CdTaNbO6 (Cm) by LDA (remark: doubtful: it includes the strain energy of another functional's geometry) => energy of mixing from CdTa2O6 and CdNb2O6 in the C2/m structure -0.338 meV/atom